We ran MACE-MPA-0 (machine-learned potential) on Sn$_2$Sc$_6$O (space group P-3m1) and found that its elastic stiffness constant C$_{44}$ is 43.19 GPa, its isotropic Poisson ratio (VRH) is 0.259, its longitudinal sound speed in the polycrystalline material is 5.336 km s⁻¹, its shear sound speed (polycrystalline) is 3.045 km s⁻¹ and its Debye temperature from elastic constants is 370.8 K.
When Ru substituting for In in wolframite-type InVO4 (space group P2/c) (1 in 8) is calculated with vdW-DF-cx, the net spin magnetisation per cell is 1 μ_B and the highest spin magnetic moment among all atomic sites is 0.700 μ_B.
When a W substitutional on Mo (W$_\text{Mo}$) (site 1 of 2) in Mo$_2$NbTa$_4$C$_7$ (space group Cm) (1 in 6) is calculated with HISS, the DOS within ~0.4 eV of E$_F$ is 0.251 states/eV per atom.
When MoMn2Al (space group P4/mmm) is calculated with r2SCAN (remark: doubtful), the mean atomic volume is 15 Å3/atom.